First-principles data

DFT (r2SCAN) predicts that decohesion at a (10-10) layer of chlorine atoms substituting for nitrogen in N1 Ta1 in P-6m2 (WC-type structure, 2.95 Cl per nm² or 1 per 4 primitive cells of the plane, neutral cell, cut between atomic planes 1.70 Å apart, with N outermost on one side and Ta on the other, with Cl on the relaxed surface after cleaving, on the side cut with N outermost) (remark: r2SCAN probably overstates the clean faces' magnetism) has a QTAIM atomic charge q(Cl) of -0.67 e, a shortest chlorine-tantalum distance of 2.608 angstrom and a Cl height above the topmost host atom of 0.83 angstrom.
RPBE//rev-vdW-DF2 gives N2O on O-precovered Ir(111) (9.7 O/nm²) (slab area 1.03 × 10⁻¹⁴ cm² per cell) (remark: the same calculation in rev-vdW-DF2 missed its lab check on clean surfaces; the search may have missed a lower arrangement of the layer; it binds differently on the clean surface) a coverage-induced change in adsorption energy from the clean surface (positive if weaker) of -0.14 eV.
DFT (r2SCAN) gives an extra Mg atom in amorphous ZrO2 (charge +2, mean over cells) (remark: a learned potential made the glass) a Bader net charge q_B of Mg at the top of the migration barrier of 1.74 e, a total spin magnetic moment at the top of the migration barrier of 0.0 μB, a distance between Mg and the closest neighboring atom in the activated state of migration of 1.87 angstrom and an E_strain of the glass (transition state of migration) of 3.95 eV.
rev-vdW-DF2//r²SCAN+rVV10 predicts that the reaction O-SiH2(NMe2)* + NH3 → O-SiH2(NH2)* + HNMe2 (co-reactant's ligand exchange; following O-H* + SiH2(NMe2)2 → O-SiH2(NMe2)* + HNMe2; the grafted Si is bonded to one O of the surface) on OH-terminated α-cristobalite SiO2(101) with 4.9 OH nm⁻² as single silanols (simulation box cross-sectional area: 1.63 nm2) (remark: not checked against measurements) has a ΔE_ads of the pre-reaction complex (negative when bound) of -0.63 eV, an overall reaction energy ΔE (isolated reactants → isolated products) of 0.15 eV, a reaction energy at the best site found, after byproduct desorption and relative to the separated reactants of 0.06 eV, an energy change on going from infinitely separated reactants to surface-bound products, before any desorb of -0.30 eV and an energy cost of releasing the product molecule from the surface into the gas phase of 0.45 eV.
r²SCAN+rVV10 gives an individual P atom on the (110) surface of W (remark: not checked against measurements) an energy change on adsorbing an isolated atom on the surface (negative if bound) of -6.255 eV.
r²SCAN on r²SCAN+rVV10 geometries gives intact adsorbed pyridine on HfO2(001) (monoclinic, fluorinated, bridging F: 7.6 nm⁻²) (surface coverage 0.95 nm⁻²) (remark: one of several forms of this termination; the surface is metastable, as it has a lower form) an E_vac(with adsorbate) − E_vac(without adsorbate) of -1.30 eV.
DFT (r2SCAN) gives a freestanding 2.94 nm thick membrane with (0001) surface orientation, made of N1 Ta2 in P-3m1 (18 atomic layers, Ta termination top and bottom, bulk-truncated d_12(Ta–N) = 1.26 Å) a relaxed interlayer spacing d_1,2 (layers numbered from the top) of 1.235 angstrom, a relaxed interlayer spacing d_2,3 (layers numbered from the top) of 1.232 angstrom and a relaxed interlayer spacing d_3,4 (layers numbered from the top) of 2.369 angstrom.
DFT (r2SCAN) predicts that an O atom (bonded to 2 In and 1 Ga; to 2 In, 1 Ga and 1 Zn without the defect; 2.29 Å from the defect) at an O vacancy (charge +2; the missing O was bonded to 1 In and 2 Ga; nearest metals Ga at 2.1 Å, Ga at 2.2 Å, In at 2.8 Å, In at 3.4 Å and In at 3.5 Å) in amorphous indium gallium zinc oxide with an atomic ratio of In:Ga:Zn = 3:1:1 (remark: not checked against measurements; a learned potential made the glass; without the cell's charged background, about 0.2 eV higher per unit of positive charge; with the core hole its sign may differ) has an O 1s binding energy shift without final-state effects, relative to the O average in the defect-free film of -0.24 eV and an O 1s BE shift (initial state only, same atom, defective minus pristine) of 0.14 eV.
PBEsol on r²SCAN geometries gives a single interstitial Na atom in a-TiB2 (initial guess: largest voids, structure relaxed, mean across sites) (remark: the same calculation in r2SCAN missed its lab check; a learned potential made the glass; an estimate, as the glass settled further at some sites; the glass settled further at some sites; single hops understate the barrier to diffusion) an E_sol(TS) of the lowest-barrier hop, ref. bulk Na of 5.28 eV.
HSE06-D3(BJ)//r²SCAN+rVV10 with a ωB97M-V cluster correction predicts that the reaction O-H* + O-SiH3* → (O)2SiH2* + H2 (later ligand exchange; following O-H* + SiH3(NiPr2) → O-SiH3* + HNiPr2; the grafted Si is bonded to one O of the surface) on Si(100)-(2×1), with one OH and one H on each dimer, and every OH on the same side of the row (1.18 nm² cell) (remark: not checked against measurements; may be largely strain) has an E(separated products) − E(initial state) of -0.57 eV, a ΔE_r to the adsorbed state, before desorption of -0.63 eV and an energy cost of releasing the product molecule from the surface into the gas phase of 0.05 eV.
scalar-relativistic r²SCAN predicts that a free pair of neutral osmium and iridium atoms (lowest state found, E(AB) − E(A) − E(B)) (remark: not checked against measurements) has an interaction energy at a separation of 1 Å of 299.5 eV.
DD-r²SCAN predicts that the S_N–V_Ga center in hexagonal GaN (M_tot = 2 μ_B at q = 0, M_tot = 1 μ_B at q = -1) (remark: such values missed their lab check) has an emission linewidth at 0 K for electron capture by the 0 charge state of 0.43 eV and an emission bandwidth at 0 K for hole capture by a center of charge -1 of 0.41 eV.
PBEsol on HSE06 geometries predicts that the B_Si–C_Si center in 3C-SiC in F-43m (3C polytype, charge 0, spin 1/2, about Cs symmetry, nucleus: C with 4 Si at 1.88 to 1.89 Å, 2.94 Å from the atom with the most spin, mean of 2 alike) has an isotropic ¹³C hyperfine coupling constant of 11.5 MHz, an anisotropic ¹³C HFC A_aniso (A∥ = A_iso + 2A_aniso) of 4.44 MHz and a Voronoi spin population of the atom of 0.041 electrons.
DD-PBE0 on HSE06 geometries predicts that the Zn_Al–V_O center in sapphire (Al2O3) (charge 0, spin 1/2, about C1 symmetry, nucleus: Al with 5 O at 1.79 to 1.98 Å, 2.79 Å from the atom with the most spin) (remark: the isotropic part lacks core polarization) has an isotropic hyperfine parameter a for ²⁷Al of 21.5 MHz and a ²⁷Al anisotropic hyperfine constant b (A∥ = a + 2b) of 4.96 MHz.
LC-ωPBE gives a Ga dangling bond backed by two As atoms and one O atom near the Al2O3 interface with the cation-terminated (001) face of In0.5Ga0.5As (0.5 Å into the In0.5Ga0.5As from interface 2, the lower cation-terminated (001) face of In0.5Ga0.5As against Al2O3, total charge 0, reaction: Ga• + HF → Ga-F + H) (remark: one path at one site in one model; not checked against measurements) a reaction energy referenced to isolated reactants, with the products fully separated of 0.16 eV.
HSE06 on r²SCAN geometries predicts that a single interstitial Rh atom in a-Ge2As3Se5 (net charge +1, mean of the cells) (remark: not checked against measurements; a learned potential made the glass; the guest binds to a flaw of the glass in some cells; may be too low, as a lower state was found; a lower path may be missing) has a diffusion barrier for 10 Å of travel starting at the global-minimum site of 1.87 eV.